First-principles data

atomic F adsorbed on Si(111), with one CH3 on each top Si atom, 0.87/nm² coverage / r2SCAN+rVV10 (remark: not checked against measurements; a bond of the surface opens) / adsorption energy, defined as E(adsorbate/surface) − E(surface) − E(free adsorbate): -2.96 eV / adsorption energy relative to ½ F₂: -2.10 eV
amorphous InGaZnO4 of low density (4.75 g/cm³), 10 O atoms (those within 4 Å of the defect) at interstitial H (charge -1; as H on metal; nearest metals In at 1.7 Å, In at 3.0 Å, Ga at 3.2 Å, In at 3.3 Å and Zn at 3.6 Å) / r2SCAN (remark: not checked against measurements; a learned potential made the glass; usually not the lowest form at this charge; without the cell's charged background, about 0.2 eV higher per unit of positive charge) / mean initial-state chemical shift in O 1s binding energy with respect to the same sites in the defect-free host: -0.18 eV
gas-phase dissociative ionization e⁻ + ZnMe(OSiH3) → ZnMe + SiH3O⁺ (rearranged) + 2 e⁻ / PBE0-D3(BJ)//ωB97X-D3(BJ) (remark: not checked against measurements) / 0 K thermochemical threshold energy: 10.77 eV
bare ruthenium(0001), reaction Hhfac → C5HF6O2* + H* (by C-H scission; Hhfac = hexafluoroacetylacetone (enol)), lateral cell area 1.01 nm², under 10 Pa of gas / transition-state theory on rev-vdW-DF2//r2SCAN+rVV10 (remark: this method missed its lab check on sticking probabilities; assumes that the H is carried off) / log10(r_net / s⁻¹) per site at 150 °C, competing reactions neglected: 4.2 / log10(r_net / s⁻¹) per site at 250 °C, competing reactions neglected: 4.2 / log10(r_net / s⁻¹) per site at 350 °C, competing reactions neglected: 4.2 / log10(r_net / s⁻¹) per site at 450 °C, competing reactions neglected: 4.1
amorphous Si₃N₄ with 4.3 NH₂ and 4.3 NH per 100 Å² of surface, reaction [C11H19O2]* + Hf(NMe2)4 → NMe2* + [C11H19O2]Hf(NMe2)3 (Hf(NMe2)4 = tetrakis(dimethylamido)hafnium) at a full inhibitor layer of 2,2,6,6-tetramethyl-3,5-heptanedione (enol) (bound by Hthd + NH2* → C11H19O2* + NH3; 1.7 per nm²), less one molecule per cell,, lateral cell area 1.16 nm², under 10 Pa of gas / transition-state theory on HSE06-D3(BJ)//r2SCAN+rVV10 (remark: not checked against measurements; from a constrained structure, not a true saddle; its edge-sharing tetrahedra may be unusually reactive; one patch of a glass that a learned potential made; other bonds change too; the final products' energy is unknown; the reference layer relaxed to a lower form; the slab has a lower form; with estimated vibrations) / log10(r_net / s⁻¹) per site at 150 °C, competing reactions neglected: -61.0 / log10(r_net / s⁻¹) per site at 250 °C, competing reactions neglected: -50.8 / log10(r_net / s⁻¹) per site at 350 °C, competing reactions neglected: -43.9
bixbyite-phase In₂O₃ (111) surface after fluorination (3.4 × 10¹⁴ bridging F atoms/cm²), surface In atom (bonded to 4 O and 2 F; 1.2 Å below the surface's top heavy atom; one of 3 alike) / r2SCAN ΔSCF on r2SCAN+rVV10 geometries (remark: its lab check passed, but had no case like this) / ΔBE(In 3d5/2) vs. the substrate peak: 0.55 eV / initial-state contribution to the In 3d5/2 core-level shift relative to the substrate peak: 0.29 eV / final-state contribution to the In 3d5/2 core-level shift relative to the substrate peak: 0.26 eV
amorphous SiO2 with 4.1 OH per nm², bis(ethylbenzene)molybdenum adsorbed on a full inhibitor layer of trimethoxy(propyl)silane (bound by Si(nPr)(OMe)3 + H* → SiC5H13O2* + CH4O; 2.8 per nm²), 1.45 nm² cell / transition-state theory on rev-vdW-DF2//r2SCAN+rVV10 (remark: not checked against measurements; one patch of a glass that a learned potential made; the slab has a lower form; with estimated vibrations) / log10 of the rate coefficient for molecular desorption in s⁻¹ at 150 °C: 12.3
Co (P63/mmc), interstitial S at the basal ⟨a⟩ edge dislocation, Burgers vector 1/3⟨11-20⟩, line along ⟨1-100⟩, glide plane (0001), one defect per 8.7 Å of line / RPBE (remark: the same calculation in r2SCAN missed its lab check in other metals) / Eb to the dislocation, positive if attractive: 1.80 eV
o-phase Hf₀.₅Zr₀.₅O₂(100) on an amorphous SiO₂ layer, Si atom (bonded to 4 O at 1.60 to 1.64 Å; 6.4 Å into the amorphous SiO2 from the interface) in a stack / HSE06 (remark: one small model of the interface; the alloy is an ordered stand-in) / IAO partial charge on Si in the ground state: 1.83 e
gas-phase protolysis Mo(CH2CHCH2)Cp(CO)2 + N2H4 → Mo(CH2CHCH2)(NH2NH)(CO)2 + CpH / ωB97X-D3(BJ) / Mo-N distance (new bond, first product): 1.97 Å / MBO of the newly formed Mo–N bond in product 1: 1.17 / Hirshfeld partial charge on the Mo atom of the first product: 0.45 e / d(H–C) of the new bond in the second product: 1.11 Å / Mayer bond order of the new H-C bond in the second product: 0.92
H atom transfer from adsorbed CH₂CCH₂ to the Si-terminated NiSi₂(111) surface, leaving CH₂CCH* / harmonic transition-state theory on r2SCAN+rVV10//rev-vdW-DF2 (remark: the same calculation in rev-vdW-DF2 missed its lab check on barriers) / log10 of the forward rate coefficient in s⁻¹ at 200 °C: -3.5 / log10 of the forward rate coefficient in s⁻¹ at 300 °C: -0.6 / log10 of the forward rate coefficient in s⁻¹ at 400 °C: 1.5 / base-10 logarithm of the per-site reverse rate constant in s⁻¹ at 300 °C and unit coverages: 4.6 / log10 of the reaction probability per incident gas molecule at 300 °C: 0.0
abstraction reaction VOCl₃ + H → VOCl₂ + HCl in the gas phase / transition-state theory with Eckart tunneling on r2SCAN-D4//ωB97X-D3(BJ) (remark: not checked against measurements; a lower saddle may exist) / base-10 logarithm of the limiting high-pressure rate constant k∞ in cm³ molecule⁻¹ s⁻¹ at 100 °C: -9.5 / base-10 logarithm of the limiting high-pressure rate constant k∞ in cm³ molecule⁻¹ s⁻¹ at 200 °C: -9.5 / base-10 logarithm of the limiting high-pressure rate constant k∞ in cm³ molecule⁻¹ s⁻¹ at 300 °C: -9.5 / base-10 logarithm of the limiting high-pressure rate constant k∞ in cm³ molecule⁻¹ s⁻¹ at 400 °C: -9.4
HfO2 (Pca21), interstitial vanadium (V, which isn't a vacancy), in the lowest form on its migration path / r2SCAN (remark: depends on the cell's size; the supercell may bias an open shell's anisotropy; not checked against measurements) / lowest eigenvalue of the elastic dipole tensor in charge state +2, with the Fermi level at the VBM (positive for lattice expansion): 17.7 eV / middle of the three eigenvalues of the elastic dipole P, charge state q = +2, Fermi level pinned at the VBM, P > 0 for expansion: 21.1 eV / maximum eigenvalue of the elastic dipole tensor Pij for q = +2 and EF = E_VBM (positive = expansive): 36.9 eV
gaseous YI2(OH), name: hydroxodiiodoyttrium / binary-encounter-Bethe (BEB) theory on Hartree-Fock orbitals with an ωB97M-V threshold (remark: not checked against measurements; Hartree-Fock's electronic state may differ from DFT's) / total cross section for ionization by electron impact at 70 eV: 16.1 Å² / total cross section for ionization by electron impact at 100 eV: 15.0 Å² / total cross section for ionization by electron impact at 200 eV: 11.2 Å² / total cross section for ionization by electron impact at 500 eV: 6.33 Å² / total cross section for ionization by electron impact at 1000 eV: 3.78 Å²
gaseous Ta(NtBu)H, name: (tert-butylimido)hydridotantalum / ωB97M-V//ωB97X-D3(BJ) / weight of Ta-centered 5d orbitals in the relaxed anion's excess-electron orbital: 85 % / weight of Ta-centered 6s orbitals in the relaxed anion's excess-electron orbital: 12 % / r.m.s. radius of the attached electron's orbital in the geometry-optimised anion: 1.5 Å
amorphous phase of In-Ga-Zn-O with 1:3:2 cation stoichiometry, O atom (bonded to 2 In and 1 Ga; 1.90 Å from the defect) at an O vacancy (charge +2; the missing O was bonded to 2 In, 1 Ga and 1 Zn; nearest metals Ga at 2.1 Å, In at 2.3 Å, Zn at 2.5 Å, In at 2.7 Å and Ga at 3.6 Å) / HSE06 on r2SCAN geometries (remark: such values missed their lab check; a learned potential made the glass; includes a lasting rearrangement of the glass) / ¹⁷O quadrupolar coupling constant C_Q: 5.16 MHz